First-principles data

| crystal | case | theory | remark | closest bonding distance of adsorbate S to surface Al [angstrom] | smallest H-acceptor separation among adsorbate-donated S-H···O hydrogen bonds [angstrom] | largest change in d(S–H) from the free to the adsorbed molecule [angstrom] |
|---|---|---|---|---|---|---|
| adsorbed H₂S on a hydroxylated α-Al₂O₃(11̄02) slab with 4.1 terminal OH and 4.1 bridging OH per square nanometre | coverage 0.82 per nm², intact | r2SCAN+rVV10 | at best metastable, as a reacted form is lower in r2SCAN+rVV10 | 2.44 | 1.52 | 0.085 |